Calculated properties

Task: estimate the GGA-PBEsol result for CdGa4Bi4O [R3m].
Answer: lowest zone-centre optic mode frequency (negative when imaginary) -45.81 1/cm

Q: What does BLYP give for SrZrBi2O8 [C2/m]?
A: The computed electronic band gap is 0.0 eV.